Simulation summary

| Crystal | Space group | Case | Method | Remark | Result |
|---|---|---|---|---|---|
| MgPd2 | Pnma | (100) facet, slab thickness = 10.9 Å | TM | - | average DOS within approximately ±0.2 eV of the Fermi level 0.467 states/eV per atom |
| Ni5CuAl4 | P4/mmm | (110) surface, 6.1 Å film | HSE06 | - | average DOS within approximately ±0.2 eV of the Fermi level 0.435 states/eV per atom |
| Hf2TiNbN4 | R3m | (11-20) facet, slab thickness = 4.7 Å | HSE06 | - | average DOS within approximately ±0.2 eV of the Fermi level 0.213 states/eV per atom |
| TiBi4 | P4/mcc | - | r2SCAN | doubtful | average DOS within approximately ±0.2 eV of the Fermi level 0.625 states/eV per atom |
| ScZrPtPd | F-43m | (110) facet, slab thickness = 9.3 Å | WC | - | average DOS within approximately ±0.2 eV of the Fermi level 0.943 states/eV per atom |
| WMoSiGe3 | Cm | (010) surface, 6.5 Å film | r2SCAN | - | average DOS within approximately ±0.2 eV of the Fermi level 0.697 states/eV per atom |
| V2Al3 | P4132 | (001) surface, 10.0 Å film | r²SCAN+rVV10 | - | average DOS within approximately ±0.2 eV of the Fermi level 0.681 states/eV per atom |
| NiCu | C2/m | (001) facet, slab thickness = 15.4 Å | LDA | - | average DOS within approximately ±0.2 eV of the Fermi level 1.150 states/eV per atom; near-EF spin polarization -28.72 %; maximum site-projected spin moment 0.230 Bohr magnetons |
| Nb2Si | I4/mcm | (100) surface, 12.3 Å film | r2SCAN | - | average DOS within approximately ±0.2 eV of the Fermi level 0.813 states/eV per atom |
| BaPdSn3 | - | (100) thin film, ~10 Å thick, outermost Pd replaced by Ni | HISS+SOC | doubtful | average DOS within approximately ±0.2 eV of the Fermi level 0.371 states/eV per atom |
| V3Ir | Fm-3m | (110) facet, slab thickness = 8.4 Å | HISS+SOC | - | average DOS within approximately ±0.2 eV of the Fermi level 0.487 states/eV per atom |
| CoNi4 | I4/m | - | HSE06 | - | average DOS within approximately ±0.2 eV of the Fermi level 0.294 states/eV per atom; near-EF spin polarization -31.49 %; maximum site-projected spin moment 2.147 Bohr magnetons |